Calculated properties

PBEsol gives a (100)-oriented surface of Mo4Zr in #87 (7.2 Å thin film) a density of states within about 0.2 eV of the Fermi level of 0.918 states/eV per atom.
HSE06 predicts that a (100)-oriented surface of MoW in #129 (8.9 Å thin film) (remark: doubtful) has a density of states within about 0.2 eV of the Fermi level of 0.648 states/eV per atom.
r2SCAN+SOC predicts that the (001) surface of Ta2Al in I41/amd (19.4 Å film) has a density of states within about 0.2 eV of the Fermi level of 0.511 states/eV per atom.
r2SCAN+SOC predicts that a (110)-oriented surface of AlIrTcTa in #216 (6.5 Å thin film) has a density of states within about 0.2 eV of the Fermi level of 0.688 states/eV per atom.
HSE06 gives a (110)-oriented surface of PdRhScMg in #216 (4.5 Å thin film) a density of states within about 0.2 eV of the Fermi level of 0.293 states/eV per atom.
r2SCAN predicts that the (110) surface of Ni2AgCu5 in Pmm2 (6.2 Å film) has a density of states within about 0.2 eV of the Fermi level of 0.551 states/eV per atom.
HSE06 predicts that YMnGe in P4/nmm has a density of states within about 0.2 eV of the Fermi level of 0.309 states/eV per atom, a spin polarisation near the Fermi level of -38.30 % and a largest spin moment on one atom of 3.940 μB.
PBEsol+SOC predicts that a (0001)-oriented surface of Cu3Au2 in #166 (3.6 Å thin film) (remark: doubtful: the k-mesh, or the interpolation on it, may be too coarse) has a density of states within about 0.2 eV of the Fermi level of 0.539 states/eV per atom.
HSE12+SOC gives a (0001)-oriented surface of Al4Rh3 in #166 (20.2 Å thin film) a density of states within about 0.2 eV of the Fermi level of 0.355 states/eV per atom.
r2SCAN gives a nanosheet of CoFeTe4 in #10 (2L) a density of states within about 0.2 eV of the Fermi level of 0.404 states/eV per atom, a spin polarisation near the Fermi level of -15.73 % and a largest spin moment on one atom of 2.302 μB.
HSE06 predicts that the (11-20) surface of CrMo2CN2 in P-6m2 (7.0 Å film) has a density of states within about 0.2 eV of the Fermi level of 0.257 states/eV per atom.
r2SCAN+rVV10 predicts that the (010) surface of ZrNi5B2 in Immm (15.2 Å film) has a density of states within about 0.2 eV of the Fermi level of 0.466 states/eV per atom.
r2SCAN+SOC predicts that the (11-20) surface of TaCu2 in P6/mmm (4.2 Å film) has a density of states within about 0.2 eV of the Fermi level of 1.080 states/eV per atom.
r2SCAN gives a (110)-oriented surface of Ga4CoRh3 in #123 (4.2 Å thin film) a density of states within about 0.2 eV of the Fermi level of 0.540 states/eV per atom, a spin polarisation near the Fermi level of -4.01 % and a largest spin moment on one atom of 1.670 μB.
r2SCAN predicts that a (001)-oriented surface of NiPt8 in #139 (5.8 Å thin film) has a density of states within about 0.2 eV of the Fermi level of 1.316 states/eV per atom, a spin polarisation near the Fermi level of -12.93 % and a largest spin moment on one atom of 1.187 μB.
r2SCAN predicts that the (10-10) surface of V3W3Ge2 in R32 (9.8 Å film) has a density of states within about 0.2 eV of the Fermi level of 0.731 states/eV per atom.
PBEsol predicts that a (100)-oriented surface of Rh2ScSi in #139 (6.2 Å thin film) has a density of states within about 0.2 eV of the Fermi level of 0.833 states/eV per atom.
r2SCAN+D3(BJ) gives a (100)-oriented surface of Mo3Ti2Si3 in #72 (9.6 Å thin film) a density of states within about 0.2 eV of the Fermi level of 0.850 states/eV per atom.
PBEsol gives a (11-20)-oriented surface of Al2SrH2 in #164 (6.8 Å thin film) a density of states within about 0.2 eV of the Fermi level of 0.516 states/eV per atom.
PBEsol gives LiCeCu2P2 in P-3m1 (remark: doubtful) a density of states within about 0.2 eV of the Fermi level of 1.154 states/eV per atom.
LDA gives a sheet of NbNi2Te2Se in P21/m (1 layer) a density of states within about 0.2 eV of the Fermi level of 0.497 states/eV per atom.
HISS+SOC predicts that a (100)-oriented surface of BiInAu2Ba in #119 (9.4 Å thin film) has a density of states within about 0.2 eV of the Fermi level of 0.376 states/eV per atom.
BEEF-vdW gives a (001)-oriented surface of plutonium ditelluride in #129 (8.7 Å thin film) a density of states within about 0.2 eV of the Fermi level of 1.760 states/eV per atom, a spin polarisation near the Fermi level of 92.06 % and a largest spin moment on one atom of 5.275 μB.
r2SCAN predicts that a (11-20)-oriented surface of PdBaSbO6 in #149 (7.9 Å thin film) has a density of states within about 0.2 eV of the Fermi level of 0.515 states/eV per atom.